## α-cristobalite SiO2(101) with 4.9 single silanols per nm², C atom (bonded to 3 H and C; one of 8 alike) of intact adsorbed Zr(OiPr)4, coverage 0.61 per nm²
PBEsol ΔSCF on r2SCAN+rVV10 geometries results
remark: not checked against measurements; at best metastable, as a reacted form is lower
core-level C 1s binding-energy shift (relative to C bonded to 3 H and C in gaseous Zr(OiPr)4): -0.16 eV

## α-Al2O3 with a hydroxylated (0001) facet carrying terminal OH at 5.1 nm⁻² and bridged OH at 5.1 nm⁻², C atom (in C9H24HfN3; bonded to 3 H and N; one of 3 alike) of the adsorbed product of the step O-H* + Hf(NEtMe)4 → O-Hf(NEtMe)3* + HNEtMe, surface concentration Γ = 0.73 nm⁻²
PBEsol ΔSCF on r2SCAN+rVV10 geometries results
remark: not checked against measurements; the product may have lower forms
core-level C 1s binding-energy shift relative to C bonded to 3 H and N in gaseous Hf(NEtMe)4, a mean over 4 such atoms: -0.48 eV

## hydroxylated monoclinic HfO2(-111), with 2.3 terminal OH and 2.3 bridging OH per nm², C atom (bonded to 2 H and 2 C; one of 2 alike) of intact adsorbed BuNH2, coverage 0.76 per nm²
PBEsol ΔSCF on r2SCAN+rVV10 geometries results
remark: not checked against measurements
core-level C 1s binding-energy shift (relative to C bonded to 2 H and 2 C in gaseous BuNH2, a mean over 2 such atoms): -0.35 eV